Calculated properties

## BaCaSnF8 (space group Cm)
r2SCAN results
me*: 0.76 mₑ

## Hg₂OTe (space group I4̄2d)
LDA results
volume per atom: 23.8 Å3/atom

## ilmenite-type zinc metatitanate
r2SCAN+rVV10 results
volume per atom: 10.2 Å3/atom

## Ba₂HfS₂Te₂ (space group I4/mmm)
r2SCAN results
me*: 0.29 mₑ

## Pb₃SnSTe₃ (space group R3m), +1% axial strain in the [0001] direction
r2SCAN results
ΔE vs. the undeformed cell: 0.123 meV/atom
uniaxial normal stress (compression negative): 0.187 GPa

## Sc₂RuPt (space group P4/mmm), biaxially strained by +3% in the (100) plane
r2SCAN results
volume per atom: 17.7 Å3/atom

## Sc₅C₃N (space group P6₃mc)
WC results
remark: doubtful: it includes the strain energy of another functional's geometry
E_form: -0.70 eV per atom

## CoNi₂Ga (space group P4/mmm)
LAK results
net magnetic moment μ: 0.60 μ_B/atom